First-principles data

rev-vdW-DF2 predicts that CH2C(C)CH2* on Ru(10-15) has a sum of net atomic Bader charges over the adsorbate of -0.76 e, a ΔΦ_ads at an area of 1.35 nm² per adsorbate of -0.21 eV and a highest-frequency harmonic mode of the adsorbate of 3060 1/cm.